First-principles data

orthorhombic AtBr<sub>2</sub>I (Cmc2<sub>1</sub>), at 2 GPa by MGGAC -> reciprocal of the direction-averaged inverse hole effective mass 1.296 m₀
rhombohedral Ge<sub>7</sub>S<sub>5</sub>SeTe (R3m) by DFT-r2SCAN -> density ρ 4.623 g/cm^3, average nearest-neighbour interatomic distance 2.568 Å, a 3.840 Å, length of lattice vector c 73.87 Å, avg. NN distance at the Ge site (6 neighbors) 2.855 Å